Calculations on an In atom (neighbours O at 2.04, 2.11, 2.15, 2.16 and 2.21 Å; nearest metal In at 3.13 Å; 2.56 Å from the defect) at an O vacancy (charge +1; the missing O was bonded to 2 In and 1 Ga; nearest metals Ga at 2.0 Å, In at 2.3 Å, In at 2.6 Å, Zn at 2.8 Å and In at 3.1 Å) in amorphous InGaZnO4 (cooled at 270 K/ps) with r2SCAN meta-GGA (remark: not checked against measurements; a learned potential made the glass; this method's Ga and In couplings were 30 to 70% too small in two measured radicals; the isotropic part lacks core polarization; this form is never the stable one in HSE06) yield an isotropic ¹¹⁵In hyperfine coupling of 133 MHz, a principal ¹¹⁵In hyperfine value (smallest in size) of 128 MHz, a principal ¹¹⁵In hyperfine value (middle in size) of 129 MHz and a principal ¹¹⁵In hyperfine value (largest in size) of 143 MHz.